Calculated properties

[LDA] t-HfO₂:Tm (P42/nmc) with 12.5% Tm on the cation sublattice and 3.12% charge-compensating V_O on the O sublattice, fully relaxed, single Hf₂₈Tm₄O₆₂ SQS (remark: not checked against measurements; the tetragonal cell is distorted, and is tetragonal only on average; the cell is held, and may deform if free; nearer to cubic than to tetragonal): average high-frequency dielectric constant ε_∞ = 5.07
[PBEsol] t-ZrO₂:Er (P42/nmc) with 6.25% Er on the cation sublattice and 1.56% charge-compensating V_O on the O sublattice, on a (111) polar-phase template at +2% epitaxial strain, in its own energetically favored orientation, one Zr₃₀Er₂O₆₃ quasirandom configuration (remark: not checked against measurements; the tetragonal cell is distorted, and is tetragonal only on average): average high-frequency dielectric constant ε_∞ = 5.41
[PBEsol] La-substituted polar orthorhombic Hf₀.₅Zr₀.₅O₂ with La on 12.5% of cation sites and 3.12% of the O sites vacant to compensate it, (111) epitaxial film, +2% biaxial strain, alloy modeled by one Hf₁₄Zr₁₄La₄O₆₂ SQS (remark: not checked against measurements; the polar phase is strongly distorted): average high-frequency dielectric constant ε_∞ = 5.20
[LDA] Sr-doped monoclinic Hf₀.₅Zr₀.₅O₂ (P21/c) with Sr on 3.12% of cation sites and charge-compensating vacancies on 1.56% of O sites, fully relaxed, single Zr₁₆Hf₁₅SrO₆₃ SQS (remark: not checked against measurements): average high-frequency dielectric constant ε_∞ = 5.08
[LDA] tetragonal (P42/nmc) HfO2 with Gd on 12.5% of the cation sites, Ti on 6.25% of the cation sites and compensating vacancies on 3.12% of the O sites, stress-free, one quasi-random Hf26Gd4Ti2O62 cell (remark: not checked against measurements; the tetragonal cell is distorted, and is tetragonal only on average; nearer to cubic than to tetragonal): average high-frequency dielectric constant ε_∞ = 5.17
[PBEsol] t-ZrO₂:B (P42/nmc) with 6.25% B on the cation sublattice and 1.56% charge-compensating V_O on the O sublattice, fully relaxed, single Zr₃₀B₂O₆₃ SQS (remark: not checked against measurements; the tetragonal cell is distorted, and is tetragonal only on average): average high-frequency dielectric constant ε_∞ = 5.36
[HSE06] La,Nb-codoped polar orthorhombic HfO₂ (Pca2₁) with 6.25% La and 6.25% Nb on the cation sites, fully relaxed, single Hf₂₈La₂Nb₂O₆₄ SQS (remark: not checked against measurements): average high-frequency dielectric constant ε_∞ = 4.50
[PBEsol] Y/Ta co-doped tetragonal Hf₀.₅Zr₀.₅O₂ (P42/nmc) with 12.5% Y and 12.5% Ta on the cation sites, fully relaxed, single Hf₁₂Zr₁₂Y₄Ta₄O₆₄ SQS (remark: not checked against measurements): average high-frequency dielectric constant ε_∞ = 5.32